Simulation summary

1. NiMgK$_2$F$_6$ in P4/mmm: r2SCAN+U elongation of the equilibrium crystal shape 1, flatness of the equilibrium crystal shape 1.03, mean surface energy of the equilibrium morphology 0.60 J/m2, nanoparticle formation energy (size 5 nm) -3.061 eV per atom
2. β-zirconium monosilicide, (111)-oriented surface: the study of adsorption in BEEF-vdW (on RPBE's structures) standard deviation of the oxygen adsorption energy over the BEEF-vdW ensemble 0.28 eV
3. Ga$_2$Fe$_4$Mn$_2$H in P4/mmm: DFT (r2SCAN) magnetic moment 1.73 Bohr magnetons per atom
4. Cu$_2$Rh$_3$Sb in P$\bar{6}$2m: r2SCAN+rVV10 bulk modulus 211 GPa
5. Li$_3$Sb$_{17}$S$_{27}$ in P1, (001)-oriented surface, another cut: r2SCAN+rVV10 (remark: may be polar) specific surface energy 0.32 J/m2
6. NiZnGe$_2$O$_6$ in C2/c, (010)-oriented surface, slab: large: the study of adsorption in HSE06 (starting from r2SCAN's structures) HSE06-calculated oxygen adsorption energy ΔE_O 4.34 eV
7. Zn$_2$MgP$_2$ in P$\bar{3}$m1, (0001)-oriented surface: DFT (r2SCAN) ionization potential 4.51 eV
8. MgTi4N5 in I4/m, element: N, hole: whole: r2SCAN, with a whole hole first-inflection energy of the nitrogen K absorption edge with a full 1s core hole 397.0 eV, position of the first N K-edge XANES peak (full core hole) 398.4 eV, cross-section σ at the first nitrogen K-edge NEXAFS peak with a full 1s hole 1.316 Mb, position of the most intense feature in the nitrogen K-edge spectrum calculated with a full 1s hole 408.2 eV
9. Zr$_3$InN$_2$ in P6$_3$/mmc: DFT-PBEsol magnetic moment 0.00 Bohr magnetons per atom
10. MgGa2SiN4 in I-42m: r2SCAN+U, scaled to measurement r2SCAN+U-derived photon energy of Mn(II) emission 1.98 eV
11. Li2Pd3Sn2 in R3m: r2SCAN+rVV10 mean atomic volume 16.9 A^3/atom
12. Ga$_3$Hf$_5$ in P6$_3$/mcm: r2SCAN+rVV10 elongation of the equilibrium crystal shape 1, flatness of the equilibrium crystal shape 1.12, dominant facet family's share of the equilibrium crystal shape (ECS) area 35.7 %, mean surface energy of the equilibrium morphology 2.25 J/m2, nanoparticle formation energy (size 5 nm) -0.193 eV per atom, sphericity (Wulff construction) 0.98
13. NiCoAs$_2$ in P$\bar{3}$m1: DFT-PBEsol bulk modulus 170 GPa
14. ZrAsS in Immm, (010)-oriented surface: r2SCAN+rVV10 specific surface energy 0.96 J/m2
15. tribarium silicate (Ba$_3$SiO$_5$) in I4/mcm: a search for hops corrected in HSE06 (with a learned potential, which alone relaxed some or all structures) HSE06 hydrogen interstitial migration energy for three-dimensional diffusion 1.081 eV
16. Zr2CoP in P21/m: DFT (r2SCAN) rigidity modulus 87 GPa, Young modulus 219 GPa